According to r2SCAN+rVV10, Sm-doped antipolar orthorhombic Pbca ZrO<sub>2</sub> with 18.8% Sm on the cation sites and 4.69% charge-compensating O vacancies on the O sites (fully relaxed, single Zr<sub>26</sub>Sm<sub>6</sub>O<sub>61</sub> SQS) (remark: a more distorted form of the stress-free antipolar phase is lower) has a volume per cation site of 35.06 Å3.

At the r2SCAN+rVV10 level, rock salt Al0.67Sc0.33N with P on 8.33% of the anion sites (fully relaxed, single Al<sub>32</sub>Sc<sub>16</sub>P<sub>4</sub>N<sub>44</sub> SQS) shows a volume per cation site of 20.13 Å3.

According to r2SCAN+rVV10, w-GaN:B with B at 2.08% of cation sites (0 GPa, one Ga<sub>47</sub>BN<sub>48</sub> quasirandom supercell, lowest of the unconstrained ferroelectric switching paths found, 48 formula units) has a transition-state cell volume normalized per cation site of 22.90 Å3, a transition-state c/a ratio of 1.649 and a calculated E<sub>g</sub> (at the transition state) of 2.26 eV.

According to r2SCAN+rVV10, ZrO<sub>2</sub> in the polar orthorhombic Pca2_1 structure doped with Si at 6.25% of cation sites and containing uncompensated O vacancies at 3.12% of O sites (fully relaxed, single Zr<sub>30</sub>Si<sub>2</sub>O<sub>62</sub> SQS) has a volume per cation site of 33.51 Å3 and an average polar anion displacement relative to the fluorite structure of 0.234 Å.

According to r2SCAN+rVV10, (Zn, Si)-codoped w-AlN with Zn on 8.33% and Si on 8.33% of cation sites ((0001) film under -2% biaxial strain, one quasirandom Al<sub>40</sub>Zn<sub>4</sub>Si<sub>4</sub>N<sub>48</sub> supercell, lowest of the unconstrained polarization-reversal paths found, 48 f.u. reversed) has a transition-state cell volume normalized per cation site of 20.55 Å3, a transition-state c/a ratio of 1.692 and a calculated E<sub>g</sub> (at the transition state) of 3.68 eV.

According to r2SCAN+rVV10, Al-doped polar orthorhombic HfO<sub>2</sub> (Pca2₁) with Al on 12.5% of cation sites and charge-compensating vacancies on 3.12% of O sites (0 GPa, one Hf<sub>28</sub>Al<sub>4</sub>O<sub>62</sub> quasirandom supercell, lowest of the unconstrained ferroelectric switching paths found, 32 formula units) (remark: a more distorted form of the stress-free polar phase is lower) has a transition-state cell volume normalized per cation site of 32.32 Å3 and a calculated E<sub>g</sub> (at the transition state) of 3.89 eV.

According to r2SCAN+rVV10, Y-doped tetragonal (P42/nmc) Hf<sub>0.5</sub>Zr<sub>0.5</sub>O<sub>2</sub> with Y on 12.5% of cation sites and compensating vacancies on 3.12% of O sites (epitaxially strained to the (001) plane of the polar phase at +2% biaxial strain, in its own lowest-energy orientation, single Hf<sub>14</sub>Zr<sub>14</sub>Y<sub>4</sub>O<sub>62</sub> SQS) (remark: the tetragonal cell is distorted, and is tetragonal only on average) has a volume per cation site of 35.18 Å3 and an average biaxial film stress σ<sub>f</sub> (compressive negative) of 7.6 GPa.

At the r2SCAN+rVV10 level, w-AlN:Sc with Sc at 41.7% of cation sites ((0001) film under -1% biaxial strain, one quasirandom Al<sub>28</sub>Sc<sub>20</sub>N<sub>48</sub> supercell, lowest of the unconstrained polarization-reversal paths found, 48 f.u. reversed) shows a transition-state cell volume normalized per cation site of 23.73 Å3, a transition-state c/a ratio of 1.561 and a calculated E<sub>g</sub> (at the transition state) of 3.40 eV.

At the r2SCAN+rVV10 level, w-AlN:Gd with Gd at 16.7% of cation sites ((0001)-oriented film at +2% epitaxial strain, biaxial, one Al<sub>40</sub>Gd<sub>8</sub>N<sub>48</sub> special quasirandom structure, uniform switching through the hexagonal layered (h-BN-type) phase) (remark: 4f levels left out) shows a transition-state cell volume normalized per cation site of 21.66 Å3, a transition-state c/a ratio of 1.402 and a calculated E<sub>g</sub> (at the transition state) of 2.25 eV.

At the r2SCAN+rVV10 level, Ta-substituted orthorhombic Pca2_1 HfO<sub>2</sub> (Ta on 12.5% of cation sites) compensated by vacancies on 3.12% of cation sites (fully relaxed, single Hf<sub>27</sub>Ta<sub>4</sub>O<sub>64</sub> SQS) shows a volume per cation site of 32.77 Å3 and an average polar anion displacement relative to the fluorite structure of 0.292 Å.

According to r2SCAN+rVV10, HfO<sub>2</sub> in the polar orthorhombic Pca2_1 structure doped with Si at 6.25% of cation sites and containing uncompensated O vacancies at 3.12% of O sites (0 GPa, one Hf<sub>30</sub>Si<sub>2</sub>O<sub>62</sub> quasirandom supercell, spatially uniform +P to −P switching, cross-plane oxygen motion through Pbcm) has a transition-state cell volume normalized per cation site of 31.95 Å3 and a calculated E<sub>g</sub> (at the transition state) of 1.19 eV.

According to r2SCAN+rVV10, tetragonal (P42/nmc) Hf0.5Zr0.5O2 with Gd on 12.5% of the cation sites and compensating vacancies on 3.12% of the O sites (clamped to the polar phase's (111) plane at -2% biaxial strain, in its own lowest orientation, one quasi-random Hf14Zr14Gd4O62 cell) (remark: the tetragonal cell is distorted, and is tetragonal only on average; nearer to cubic than to tetragonal) has a volume per cation site of 33.50 Å3 and an average biaxial film stress σ<sub>f</sub> (compressive negative) of -3.4 GPa.

At the r2SCAN+rVV10 level, Si-doped zinc-blende AlN (6.25% of cation sites) with 2.08% compensating cation vacancies (fully relaxed, single Al<sub>44</sub>Si<sub>3</sub>N<sub>48</sub> SQS) shows a volume per cation site of 20.63 Å3.

At the r2SCAN+rVV10 level, Mg-doped polar orthorhombic ZrO<sub>2</sub> (Pca2₁) with Mg on 3.12% of cation sites and charge-compensating vacancies on 1.56% of O sites ((111) film, -2% biaxial strain, Zr<sub>31</sub>MgO<sub>63</sub> SQS cell, homogeneous polarization switching via Pbcm with O crossing the cation planes) shows a transition-state cell volume normalized per cation site of 32.64 Å3 and a calculated E<sub>g</sub> (at the transition state) of 3.84 eV.

At the r2SCAN+rVV10 level, cation-codoped polar orthorhombic ZrO<sub>2</sub> containing La (3.12% of cation sites) and Nb (3.12% of cation sites) (fully relaxed, single Zr<sub>30</sub>LaNbO<sub>64</sub> SQS) shows a volume per cation site of 34.21 Å3 and an average polar anion displacement relative to the fluorite structure of 0.285 Å.

According to r2SCAN+rVV10, the nonpolar Pbcn phase of Hf<sub>0.5</sub>Zr<sub>0.5</sub>O<sub>2</sub> with 3.12% cation-site Gd and 1.56% anion-site F substitution (fully relaxed, single Zr<sub>16</sub>Hf<sub>15</sub>GdO<sub>63</sub>F SQS) has a volume per cation site of 36.73 Å3.

According to r2SCAN+rVV10, w-AlN:Y with Y at 4.17% of cation sites (fully relaxed, one Al<sub>46</sub>Y<sub>2</sub>N<sub>48</sub> SQS, uniform switching through the layered hexagonal (P6_3/mmc) structure) has a transition-state cell volume normalized per cation site of 20.12 Å3, a transition-state c/a ratio of 1.292 and a calculated E<sub>g</sub> (at the transition state) of 3.66 eV.

According to r2SCAN+rVV10, Bi-doped tetragonal (P42/nmc) HfO<sub>2</sub> with Bi on 6.25% of cation sites and compensating vacancies on 1.56% of O sites (fully relaxed, single Hf<sub>30</sub>Bi<sub>2</sub>O<sub>63</sub> SQS) (remark: the tetragonal cell is distorted, and is tetragonal only on average) has a volume per cation site of 33.55 Å3.

According to r2SCAN+rVV10, hexagonal Al<sub>0.67</sub>Sc<sub>0.33</sub>N (layered, basal planes fixed flat) with 12.5% Ca cation-site occupancy and a compensating N-site vacancy fraction of 4.17% (fully relaxed, single Al<sub>26</sub>Sc<sub>16</sub>Ca<sub>6</sub>N<sub>46</sub> SQS) has a volume per cation site of 23.43 Å3 and an axial ratio of 1.256.

At the r2SCAN+rVV10 level, Ni-doped polar orthorhombic ZrO<sub>2</sub> (Pca2₁) with Ni on 3.12% of cation sites and charge-compensating vacancies on 1.56% of O sites (stress-free boundary conditions, one quasirandom Zr<sub>31</sub>NiO<sub>63</sub> simulation cell, whole-cell polarization switching that swaps polar and spacer layers) shows a transition-state cell volume normalized per cation site of 34.01 Å3 and a calculated E<sub>g</sub> (at the transition state) of 2.47 eV.

According to r2SCAN+rVV10, ZrO<sub>2</sub> in space group Pca2₁ (No. 29) ((101)-oriented film, 0% biaxial strain) has a volume per cation site of 33.89 Å3, an average polar anion displacement relative to the fluorite structure of 0.289 Å and an average biaxial film stress σ<sub>f</sub> (compressive negative) of 0.0 GPa.

At the r2SCAN+rVV10 level, La-doped polar orthorhombic Hf<sub>0.5</sub>Zr<sub>0.5</sub>O<sub>2</sub> (Pca2₁) with La on 6.25% of cation sites and charge-compensating vacancies on 1.56% of O sites (ε = +1% (biaxial), (001) film, Hf<sub>15</sub>Zr<sub>15</sub>La<sub>2</sub>O<sub>63</sub> SQS supercell, uniform P reversal along the tetragonal-mediated path) (remark: the tetragonal structure is no minimum here, so the path may pass by others) shows a transition-state cell volume normalized per cation site of 34.69 Å3 and a calculated E<sub>g</sub> (at the transition state) of 3.92 eV.

At the r2SCAN+rVV10 level, Mg-doped polar orthorhombic Hf<sub>0.5</sub>Zr<sub>0.5</sub>O<sub>2</sub> (Pca2₁) with Mg on 3.12% of cation sites and charge-compensating vacancies on 1.56% of O sites (epitaxially strained to the (001) plane of the polar phase at -1% biaxial strain, in its own lowest-energy orientation, single Zr<sub>16</sub>Hf<sub>15</sub>MgO<sub>63</sub> SQS) shows a volume per cation site of 33.05 Å3 and an average biaxial film stress σ<sub>f</sub> (compressive negative) of -4.7 GPa.

At the r2SCAN+rVV10 level, wurtzite AlN with Mg on 8.33% of the cation sites and Si on 8.33% of the cation sites ((0001) film at -2% biaxial strain, one quasi-random Al40Mg4Si4N48 cell) shows a volume per cation site of 20.26 Å3, an axial ratio of 1.654, a mean u parameter of 0.3762 and an average biaxial film stress σ<sub>f</sub> (compressive negative) of -10.1 GPa.